SrCuTeO₆ (space group P-31m); rSCAN (remark: doubtful: it includes the strain energy of another functional's geometry); ΔE relative to the P312 configuration 274.1 meV per atom